r2SCAN gives TaYO4 in Cmc21 an a-axis length of 3.853 Å, a b of 15.13 Å, a lattice constant c of 5.414 Å, a density of 7.025 g/cc, a nearest-neighbor distance averaged over all atoms of 1.999 Å and a shortest bond length from Ta to its first coordination sphere of 1.877 Å. Measurements on TaYO4 (phase not stated) find a density of 7.5 g/cm³ (Nb-activated phosphor).

r2SCAN+D3(BJ) predicts that C8H6BrN3O2 in P-1 (at 1 GPa) has an a-axis length of 4.574 Å, a b of 9.344 Å, a lattice constant c of 9.486 Å, a density of 2.119 g/cc, a nearest-neighbor distance averaged over all atoms of 1.215 Å and a maximum distance from N to its first-shell neighbors of 1.429 Å.

r2SCAN gives NaSr2Fe2N3 in C2/c an a-axis length of 6.502 Å, a b of 11.44 Å, a lattice constant c of 7.034 Å, a density of 4.469 g/cc, a nearest-neighbor distance averaged over all atoms of 2.108 Å and a lattice angle β of the conventional cell of 90.48 deg.

r2SCAN predicts that Ti4C3O in Cmmm has an a-axis length of 6.122 Å, a b of 8.617 Å, a lattice constant c of 3.038 Å, a density of 5.045 g/cc and a nearest-neighbor distance averaged over all atoms of 2.133 Å.

PBEsol predicts that GdAsO4 in I41/a has an a-axis length of 5.033 Å, a lattice constant c of 11.28 Å, a density of 6.881 g/cc and a nearest-neighbor distance averaged over all atoms of 1.817 Å.

r2SCAN predicts that ordered InAs0.75Sb0.25 in R3m has an a-axis length of 4.400 Å, a lattice constant c of 43.16 Å, a density of 5.547 g/cc and a nearest-neighbor distance averaged over all atoms of 2.665 Å.

r2SCAN+rVV10 gives Sn2PtSe6 in C2/m (-2% biaxial strain in the (001) plane) an a-axis length of 13.45 Å, a b of 3.723 Å, a lattice constant c of 8.958 Å, a density of 6.899 g/cc, a nearest-neighbor distance averaged over all atoms of 2.595 Å and a shortest bond length from Sn to its first coordination sphere of 2.684 Å.

r2SCAN predicts that CuRuMg2 in P4/mmm (+1% biaxial strain in the (110) plane) has an a-axis length of 4.168 Å, a lattice constant c of 3.457 Å, a density of 5.898 g/cc, a nearest-neighbor distance averaged over all atoms of 2.707 Å, a shortest bond length from Ru to its first coordination sphere of 2.707 Å and a maximum distance from Ru to its first-shell neighbors of 2.974 Å.

r2SCAN+rVV10 predicts that SnNb2Te6 in C2/m has an a-axis length of 17.81 Å, a b of 3.759 Å, a lattice constant c of 8.097 Å, a density of 6.797 g/cc, a nearest-neighbor distance averaged over all atoms of 2.823 Å and a lattice angle β of the conventional cell of 105.2 deg.

r2SCAN predicts that SiO2 in I41/amd has an a-axis length of 7.155 Å, a lattice constant c of 42.05 Å, a density of 1.668 g/cc, a nearest-neighbor distance averaged over all atoms of 1.611 Å, a shortest bond length from O to its first coordination sphere of 1.605 Å and a maximum distance from O to its first-shell neighbors of 1.623 Å. Experimentally, SiO2 (amorphous, fused quartz) has a density of 2200 kg/m³ (298 K).

r2SCAN predicts that Hf4C2GeZn in P-6m2 has an a-axis length of 3.279 Å, a lattice constant c of 13.81 Å, a density of 11.32 g/cc and a nearest-neighbor distance averaged over all atoms of 2.427 Å.

r2SCAN gives Cu2Ca3O5 in Immm (+1% biaxial strain in the (010) plane) an a-axis length of 3.253 Å, a b of 3.787 Å, a lattice constant c of 20.05 Å, a density of 4.400 g/cc, a nearest-neighbor distance averaged over all atoms of 2.063 Å and a shortest bond length from O to its first coordination sphere of 1.894 Å.

r2SCAN gives HfCoGe in Pnma (+4.5% biaxial strain in the (010) plane) an a-axis length of 6.736 Å, a b of 3.726 Å, a lattice constant c of 7.447 Å, a density of 11.02 g/cc, a nearest-neighbor distance averaged over all atoms of 2.494 Å and a shortest bond length from Co to its first coordination sphere of 2.386 Å.

r2SCAN gives CdMg2Se3 in C2/m an a-axis length of 20.39 Å, a b of 3.922 Å, a lattice constant c of 6.801 Å, a density of 5.154 g/cc, a nearest-neighbor distance averaged over all atoms of 2.761 Å and a lattice angle β of the conventional cell of 109.5 deg.

r2SCAN predicts that PtAgKF6 in P312 (+2% biaxial strain in the (0001) plane) has an a-axis length of 6.130 Å, a lattice constant c of 4.822 Å, a density of 4.826 g/cc, a nearest-neighbor distance averaged over all atoms of 2.094 Å, a shortest bond length from K to its first coordination sphere of 2.663 Å and a maximum distance from K to its first-shell neighbors of 2.663 Å.

HSE06 gives NiPbC2O6 in R-3m (at 7.5 GPa) an a-axis length of 4.883 Å, a lattice constant c of 15.75 Å, a density of 5.912 g/cc, a nearest-neighbor distance averaged over all atoms of 1.499 Å, a shortest bond length from C to its first coordination sphere of 1.274 Å and a maximum distance from C to its first-shell neighbors of 1.274 Å.